First-principles data

Q: What does r2SCAN give for VPH4Cl3 (P63mc)?
A: The largest local moment is 2.39 Bohr magnetons, the J_s is 0.00 T and the energy of the lowest non-ferromagnetic order relative to the ferromagnetic state is -136 meV per magnetic atom.

Q: What does r²SCAN+rVV10 give for Mo2Cs3Br9 (P63/mmc, No. 194)?
A: The largest local moment is 1.91 Bohr magnetons and the J_s is 0.00 T.

Q: What does r2SCAN give for Ni5SrSi3 (Cmcm, No. 63)?
A: The density ρ is 6.12 g cm⁻³, the energy relative to competing phases is -44 meV/atom, the cohesive energy is 4.93 eV per atom and the N(E_F) is 0.44 per eV per atom.

Q: What does r2SCAN give for KSbSe2 (C2/c, No. 15)?
A: The magnetic moment is 0.00 μ_B/atom.